Calculated properties

transition-state theory on r2SCAN+rVV10 gives the reaction [C3H7O]* + Hf(NMe2)4 → NMe2* + [C3H7O]Hf(NMe2)3 (Hf(NMe2)4 = tetrakis(dimethylamido)hafnium) at a full inhibitor layer of isopropanol (bound by iPrOH → C3H7O* + ½ H2; 3.4 per nm²), less one molecule per cell, on bare (111) face of copper (in-plane cell area 1.48 nm², pressure of the gas 10 Pa) (remark: not checked against measurements; from a constrained structure, not a true saddle; the products lie above the transition state; the top may be a constrained point on the way into the layer; with estimated vibrations) a Arrhenius activation energy of the reaction from the adsorbed state (250 °C) of 0.91 eV, a log10 of the prefactor of the reaction from the adsorbed state in s⁻¹ (250 °C) of 9.9, a log10 of the rate constant of the reaction from the adsorbed state in s⁻¹ (250 °C) of 1.1, a log10 of the reverse rate constant in s⁻¹ (250 °C) of 4.4 and a log10 of the reaction probability per collision (250 °C) of -9.5.
transition-state theory on rev-vdW-DF2//r2SCAN+rVV10 predicts that the reaction Mo(cht)(CO)3 → C10H7MoO3* + H* (by C-H scission, on the surface's metal atoms; Mo(cht)(CO)3 = tricarbonyl(cycloheptatriene)molybdenum) at a full inhibitor layer of trimethoxy(propyl)silane (bound by Si(nPr)(OMe)3 → SiC5H13O2* + CH3O*; 1.7 per nm²) on bare (100) face of TiN (in-plane cell area 1.78 nm², pressure of the gas 10 Pa) (remark: not checked against measurements; an unconfirmed saddle; with estimated vibrations) has a Arrhenius activation energy of the reaction from the adsorbed state (250 °C) of 1.91 eV, a log10 of the rate constant of the reaction from the adsorbed state in s⁻¹ (250 °C) of -5.3, a log10 of the reverse rate constant in s⁻¹ (250 °C) of 9.5 and a log10 of the reaction probability per collision (250 °C) of -19.4.
transition-state theory on ωB97M-V//r2SCAN+rVV10 gives the reaction Ru(tmm)(CO)3 → RuC7H6O3* (in which the surface's O-H bond parts; Ru(tmm)(CO)3 = tricarbonyl(trimethylenemethane)ruthenium) on hydroxylated monoclinic HfO2(-111), with 2.3 terminal OH and 2.3 bridging OH per nm² (1.31 nm² cell, gas at 10 Pa) (remark: r2SCAN+rVV10 missed its lab check on sticking probabilities) a Arrhenius activation energy of the reaction from the adsorbed state (250 °C) of 0.82 eV, a log10 of the rate constant of the reaction from the adsorbed state in s⁻¹ (250 °C) of 3.8, a log10 of the reverse rate constant in s⁻¹ (250 °C) of 6.0 and a log10 of the forward rate per site in s⁻¹, ignoring the reverse reaction (250 °C) of -1.8.
transition-state theory on rev-vdW-DF2//r2SCAN+rVV10 predicts that the reaction HfCl4 → HfCl3* + Cl* at a full inhibitor layer of butanethiol (bound by BuSH → C4H9S* + ½ H2; 6.1 per nm²) on bare (110) face of tungsten (in-plane cell area 1.48 nm², pressure of the gas 10 Pa) (remark: not checked against measurements; from a constrained structure, not a true saddle; the top may be a constrained point on the way into the layer; with estimated vibrations) has a Arrhenius activation energy of the reaction from the adsorbed state (250 °C) of 4.08 eV, a log10 of the rate constant of the reaction from the adsorbed state in s⁻¹ (250 °C) of -27.7 and a log10 of the reaction probability per collision (250 °C) of -42.5.
transition-state theory on r2SCAN+rVV10 predicts that the reaction Mo(PhEt)2 → Mo(PhEt)* + PhEt (Mo(PhEt)2 = bis(ethylbenzene)molybdenum) on α-cristobalite SiO2(101) with 4.9 Cl per nm² (1.63 nm² cell, gas at 10 Pa) (remark: this method missed its lab check on sticking probabilities; a higher saddle may lie on the way; a lower path may exist; an upper limit) has a Arrhenius activation energy of the reaction from the adsorbed state (250 °C) of 2.57 eV, a log10 of the prefactor of the reaction from the adsorbed state in s⁻¹ (250 °C) of 13.5, a log10 of the rate constant of the reaction from the adsorbed state in s⁻¹ (250 °C) of -11.2 and a log10 of the reaction probability per collision (250 °C) of -24.1.
transition-state theory on r2SCAN+rVV10 predicts that the reaction Ru(EtCp)2 → C14H17Ru* + H* (by C-H scission; Ru(EtCp)2 = bis(ethylcyclopentadienyl)ruthenium) at a full inhibitor layer of acetone (bound by acetone → C3H5O* + ½ H2; 4.4 per nm²) on bare (0001) face of ruthenium (in-plane cell area 1.57 nm², pressure of the gas 10 Pa) (remark: not checked against measurements; a spectator ligand has slipped on or left its metal; an unconfirmed saddle; the inhibitors move aside, over an unknown barrier; with estimated vibrations) has a Arrhenius activation energy of the reaction from the adsorbed state (250 °C) of 2.67 eV, a log10 of the prefactor of the reaction from the adsorbed state in s⁻¹ (250 °C) of 12.8, a log10 of the rate constant of the reaction from the adsorbed state in s⁻¹ (250 °C) of -12.9, a log10 of the reverse rate constant in s⁻¹ (250 °C) of -1.6 and a log10 of the reaction probability per collision (250 °C) of -24.4.